Simulation summary

Q: What does r2SCAN+rVV10 give for K3Nd2TmSe6 in C2/m?
A: The formation energy is -2.03 eV per atom.